DFT results

MgCdCo2Ni2In2 (#115), P = 6 GPa by PBEsol+DMFT => largest local d moment surviving at long times in the paramagnet 0.415 μB, largest unscreened (instantaneous) d-shell local moment 1.391 μB, quasiparticle mass enhancement 1/Z 1.682
EuAg2Si2 (#139), +1.6% biaxial strain parallel to (110) by r2SCAN => magnetic moment per atom 1.35 μB/atom
MgZnMo2N4 (#164) by PBEsol => bulk modulus 263 GPa
BaFe4InO7 (#216) by r2SCAN (remark: not the ground state) => E_f -1.77 eV/atom
C2H4O2SSe (#7), P = 1.5 GPa by r2SCAN+rVV10+SOC => electron band mass 0.90 m_e
TiPt8 (#139), uniaxially strained by -3% along [110], zero transverse strain by r2SCAN => density of states N(E) averaged over approximately E_F ± 0.2 eV 0.860 states/eV per atom, E_strain 16.18 meV per atom, stress along the uniaxial loading direction (positive for tension) -11.71 GPa
Sc4Mn4PbSi3 (I4mm), spins ferromagnetic by PBEsol => magnetic moment per atom 0.71 μB/atom
AlBN2 (#115), +3% biaxial strain parallel to (110), zero out-of-plane strain by GLLB-SC => electron band mass 0.45 m_e
MoRu12 (Im-3), on the lattice of MoAl12 by r2SCAN => average nearest-neighbor distance ⟨d_NN⟩ 2.684 Å, mean Ru-site bond distance (CN = 11) 2.821 Å
RbKCdTe (#216) by LDA (remark: without LO-TO splitting) => maximum zone-center phonon frequency (no LO-TO splitting) 110 cm^-1
Hg3ZnTe4 (Fmm2) by r2SCAN => lattice constant a 9.136 Å, b 9.140 Å, c-axis length 12.90 Å, crystal density 7.258 g/cm3, average nearest-neighbor distance ⟨d_NN⟩ 2.728 Å
AgCu3 (#12), -1.2% biaxial strain parallel to (001) by LDA => volume 12.2 A^3/atom
KInF3 (#146) by r2SCAN+D3(BJ) (remark: doubtful: it includes the strain energy of another functional's geometry) => E_f -2.72 eV/atom
Mn2PdAuSb2 (#115) by HSE06 => magnetic moment per atom 1.53 μB/atom
CdSnSeTe, free-standing 2D crystal by r2SCAN (remark: doubtful) => electron affinity (EA) 4.50 eV
Sn7S6Te (#166), at the lattice parameters of Pb7S6Te by r2SCAN => average nearest-neighbor distance ⟨d_NN⟩ 3.010 Å, mean Sn-site bond distance (CN = 6) 3.028 Å